Calculated properties

When F at the Σ3(112)[11̄0] symmetric tilt GB in fcc Ir (1.38 solute atoms per nm²) is calculated with DFT (PBEsol) (remark: the same calculation in r2SCAN missed its lab check), the segregation energy from its most stable site in bulk Ir (negative if bound) (most stable site) is -1.34 eV.